DFT results

Ge-doped wurtzite ZnO with Ge on 2.08% of cation sites and charge-compensating vacancies on 2.08% of cation sites, unstressed, one Zn₄₆GeO₄₈ SQS, +P to −P along the lowest unconstrained path located, 48 f.u. switched by HSE06 on r²SCAN+rVV10 geometries (remark: not checked against measurements) → barrier height for polarization switching 48.0 meV per formula unit
wurtzite ZnO with Li on 4.17% of the cation sites and B on 4.17% of the cation sites, stress-free, one quasi-random Zn44Li2B2O48 cell, lowest unconstrained path found for polarization reversal in 48 formula units by HSE06 on r²SCAN+rVV10 geometries (remark: not checked against measurements) → barrier height for polarization switching 51.2 meV per formula unit
polar orthorhombic (Pca21) Hf0.5Zr0.5O2 with Sc on 6.25% of the cation sites and H on 3.12% of the anion sites, stress-free, one quasi-random Hf15Zr15Sc2O62H2 cell, uniform polarization reversal with oxygen crossing the cation planes, through Pbcm by LDA (remark: not checked against measurements) → barrier height for polarization switching 140.7 meV per formula unit, energy offset of the reversed-polarization state from the starting state, without dopant migration 1.0 meV per formula unit, spontaneous polarization Ps (half the switched charge along c) 65.8 μC cm⁻²
Ba-substituted polar orthorhombic Hf₀.₇₅Zr₀.₂₅O₂ with Ba on 6.25% of cation sites and 3.12% of the O sites vacant to compensate it, unstressed, one Hf₂₃Zr₇Ba₂O₆₂ SQS, +P to −P along the lowest unconstrained path located, 32 f.u. switched by GGA-PBEsol (remark: not checked against measurements) → barrier height for polarization switching 24.2 meV per formula unit
polar orthorhombic (Pca21) Hf0.5Zr0.5O2 with Y on 3.12% of the cation sites and F on 1.56% of the anion sites, stress-free, one quasi-random Zr16Hf15YO63F cell, uniform polarization reversal with oxygen crossing the cation planes, through Pbcm by r²SCAN (remark: not checked against measurements) → barrier height for polarization switching 157.1 meV per formula unit, energy offset of the reversed-polarization state from the starting state, without dopant migration 0.5 meV per formula unit, spontaneous polarization Ps (half the switched charge along c) 67.5 μC cm⁻²
wurtzite-type AlN with zinc substituted on 16.7% and silicon on 16.7% of the cation sites, (0001) film, εxx = εyy = -1%, single SQS cell (Al₃₂Zn₈Si₈N₄₈), lowest unconstrained switching pathway found, 48 f.u. switched by GGA-PBEsol (remark: not checked against measurements) → barrier height for polarization switching 92.1 meV per formula unit
Ba,Nb-codoped polar orthorhombic HfO₂ (Pca2₁) with 3.12% Ba and 6.25% Nb on the cation sites, at zero stress, one Hf₂₉Nb₂BaO₆₄ SQS realization, spatially uniform switching, roles of polar and spacer layers exchanged by HSE06 on r²SCAN+rVV10 geometries (remark: not checked against measurements; may be too low, as this method's own top may lie elsewhere; another path to the same state is lower) → barrier height for polarization switching 29.7 meV per formula unit
wurtzite-type AlN with magnesium substituted on 16.7% and titanium on 16.7% of the cation sites, (0001) film, εxx = εyy = -1%, single SQS cell (Al₃₂Mg₈Ti₈N₄₈), lowest unconstrained switching pathway found, 48 f.u. switched by r²SCAN+rVV10 (remark: not checked against measurements) → barrier height for polarization switching 74.2 meV per formula unit
Y,P-codoped polar orthorhombic HfO₂ (Pca2₁) with 3.12% Y and 3.12% P on the cation sites, at zero stress, one Hf₃₀YPO₆₄ SQS realization, spatially uniform switching, roles of polar and spacer layers exchanged by r²SCAN+rVV10 (remark: not checked against measurements; another path to the same state is lower) → barrier height for polarization switching 95.6 meV per formula unit
Sc-substituted polar orthorhombic Hf₀.₅Zr₀.₅O₂ with Sc on 12.5% of cation sites and 3.12% of the O sites vacant to compensate it, (001) thin film, in-plane biaxial strain +2%, one Hf₁₄Zr₁₄Sc₄O₆₂ quasirandom supercell, homogeneous ferroelectric switching along the polar/spacer layer-exchange path by r²SCAN (remark: not checked against measurements) → barrier height for polarization switching 21.7 meV per formula unit, energy offset of the reversed-polarization state from the starting state, without dopant migration 16.7 meV per formula unit, spontaneous polarization Ps (half the switched charge along c) 33.9 μC cm⁻²
Ce-alloyed polar Pca2₁ Hf₀.₅Zr₀.₅O₂ with Ce on 12.5% of cation sites, (111) film, εxx = εyy = -2%, single SQS cell (Hf₁₄Zr₁₄Ce₄O₆₄), lowest unconstrained switching pathway found, 32 f.u. switched by GGA-PBEsol (remark: not checked against measurements) → barrier height for polarization switching 13.9 meV per formula unit
Ba-substituted polar orthorhombic Hf₀.₅Zr₀.₅O₂ with Ba on 3.12% of cation sites and 1.56% of the O sites vacant to compensate it, (111) film, εxx = εyy = +2%, single SQS cell (Zr₁₆Hf₁₅BaO₆₃), lowest unconstrained switching pathway found, 32 f.u. switched by HSE06 on r²SCAN+rVV10 geometries (remark: not checked against measurements; the saddle is unconfirmed) → barrier height for polarization switching 23.1 meV per formula unit